Calculated properties

SiAsSe3 (space group R-3) / r²SCAN+rVV10 shifted to the HSE06 gap / refractive index at 589 nm (across c) 3.62 / refractive index at 589 nm (along c) 3.22
K2Pd(NO3)4 (space group P2_1/c) / r²SCAN shifted to the HSE06 gap / refractive index at 589 nm (along c) 1.60 / refractive index at 589 nm (along b) 1.66 / refractive index at 589 nm (along a) 1.68
Na8Sb2Se (space group Immm) / r²SCAN+rVV10 shifted to the HSE06 gap / refractive index at 589 nm (along a) 2.98 / refractive index at 589 nm (along b) 3.09 / refractive index at 589 nm (along c) 3.06
Cs2LiErBr6 (space group R-3m) / r²SCAN+rVV10 shifted to the HSE06 gap / refractive index at 589 nm (across c) 1.83 / refractive index at 589 nm (along c) 1.84
PbFe2I8 (space group C2/m) / r²SCAN+U+rVV10 shifted to the HSE06 gap / refractive index at 589 nm (along b) 2.51 / refractive index at 589 nm (at 35° from c) 2.80 / refractive index at 589 nm (at 40° from a) 3.10
Sr4PbSe5 (space group I4/m) / r²SCAN shifted to the HSE06 gap + SOC / refractive index at 589 nm (across c) 2.65 / refractive index at 589 nm (along c) 3.86
TlSbO4 (space group Cmmm) / r²SCAN shifted to the HSE06 gap / refractive index at 589 nm (along a) 2.32 / refractive index at 589 nm (along b) 2.44 / refractive index at 589 nm (along c) 2.35
C13H16N2O5 (space group P-1) / r²SCAN+rVV10 shifted to the HSE06 gap / refractive index at 589 nm (nearly perpendicular to the bc plane) 1.60 / refractive index at 589 nm (at 41° from b) 1.81 / refractive index at 589 nm (at 32° from c) 1.93
Tl3OCl (space group P6_3/mmc) / r²SCAN+rVV10 shifted to the HSE06 gap / refractive index at 589 nm (across c) 3.24 / refractive index at 589 nm (along c) 2.78
Li4AsF (space group Cmc21) / r²SCAN shifted to the HSE06 gap / refractive index at 589 nm (along a) 2.44 / refractive index at 589 nm (along b) 2.51 / refractive index at 589 nm (along c) 2.47
Li2SrPaBr8 (space group P-1) / r²SCAN+rVV10 shifted to the HSE06 gap / refractive index at 589 nm (at 42° from b) 1.74 / refractive index at 589 nm (at 19° from c) 1.76 / refractive index at 589 nm (at 36° from a) 1.77
lanthanum formate (La(HCO2)3) (space group R3m) / r²SCAN shifted to the HSE06 gap / refractive index at 589 nm (across c) 1.71 / refractive index at 589 nm (along c) 1.69